First-principles data

- CdZnSSe (P3m1), biaxially strained by +3% in the (11-20) plane, cell otherwise fixed: GLLB-SC conduction-band effective mass 0.13 mₑ
- α-sodium aluminate, uniaxial [1-100] strain of +1%: revPBE conduction-band effective mass 0.39 mₑ
- PbZnSSe (P3m1), pressurized to 6 GPa: PBE conduction-band effective mass 0.66 mₑ
- TiSnS4 (P3m1), -0.75% uniaxial strain along [11-20]: vdW-DF-C09 (remark: doubtful) conduction-band effective mass 0.72 mₑ
- hafnium silicate (Cmmm): WC conduction-band effective mass 0.51 mₑ
- gallium aluminum phosphide (GaAl4P5) (R3m), biaxially strained by +3% in the (0001) plane, cell otherwise fixed: PBEsol conduction-band effective mass 0.34 mₑ
- gallium aluminum nitride (GaAlN2) (Cm): PBE conduction-band effective mass 0.24 mₑ
- gallium aluminum nitride (GaAl3N4) (P-4m2), biaxially strained by -3.6% in the (110) plane, cell otherwise fixed: TASK conduction-band effective mass 0.36 mₑ
- Pb3BrI5 (P3m1): LDA conduction-band effective mass 0.40 mₑ
- indium aluminum sulfide (InAlS3) (R32): PBE conduction-band effective mass 0.13 mₑ
- AuCu2I3 (P3m1), +2.4% uniaxial strain along [11-20]: PBE+D3(BJ) (remark: doubtful: the differences between the cells may be largely numerical noise or rounding) conduction-band effective mass 0.11 mₑ
- zinc tin sulfide (ZnSnS2) (Pm): mBJ conduction-band effective mass 0.38 mₑ
- yttrium scandium aluminum nitride (Y2Sc5AlN8) (C222): SCAN conduction-band effective mass 0.26 mₑ
- InF3 (Pm-3m), -3% biaxial strain in the (110) plane: PBE conduction-band effective mass 0.41 mₑ
- CdIn2Se2Te2 (C2), -3% uniaxial strain along [100]: PBEsol+D3(BJ) conduction-band effective mass 0.07 mₑ
- CuAlI3Br (Cm), at 1.5 GPa: PBE+D3(BJ) conduction-band effective mass 0.54 mₑ
- molybdenum tungsten sulfide (Mo3WS8) (P-6m2): r2SCAN+rVV10 conduction-band effective mass 0.58 mₑ
- BaAlSiH (P3m1), +0.5% biaxial strain in the (0001) plane: PBE conduction-band effective mass 0.28 mₑ
- strontium iodide (Fm-3m), +3% isotropic strain within the (001) plane: PBE+D3(BJ) (remark: doubtful) conduction-band effective mass 0.54 mₑ
- AlB3N2As2 (Pmm2), at 2 GPa: r²SCAN conduction-band effective mass 0.44 mₑ
- hafnium zirconium titanium oxide (Hf2ZrTiO8) (P2/m), uniaxial [001] strain of +1%: WC (remark: doubtful) conduction-band effective mass 1.45 mₑ
- Ba2ZrHfO6 (Fm-3m): PBEsol conduction-band effective mass 0.48 mₑ
- antifluorite lithium telluride: PBE conduction-band effective mass 0.36 mₑ
- beta-Pb3P2O8 (R-3m), +3% isotropic strain within the (11-20) plane: LDA conduction-band effective mass 0.52 mₑ